PBEsol, harmonic run on elpasolite Cs₂NaBiF₆ (Fm-3m), element: F finished: lowest optical phonon at Γ (negative if imaginary) by PBEsol = 37 cm⁻¹, highest phonon at Γ without the LO shift by PBEsol = 447 cm⁻¹, lowest phonon among the waves that double the cell (negative if imaginary) by PBEsol = 38 cm⁻¹, most imaginary phonon (negative, or 0 if there is none) by PBEsol = 0 cm⁻¹, top of the phonon spectrum by PBEsol = 447 cm⁻¹, mean phonon frequency by PBEsol = 151 cm⁻¹
PBEsol, harmonic run on V3Ru5CuGe (R3m), element: Ge finished: lowest optical phonon at Γ (negative if imaginary) by PBEsol = 111 cm⁻¹, highest phonon at Γ without the LO shift by PBEsol = 274 cm⁻¹, lowest phonon among the waves that double the cell (negative if imaginary) by PBEsol = 56 cm⁻¹, most imaginary phonon (negative, or 0 if there is none) by PBEsol = 0 cm⁻¹, top of the phonon spectrum by PBEsol = 318 cm⁻¹, mean phonon frequency by PBEsol = 195 cm⁻¹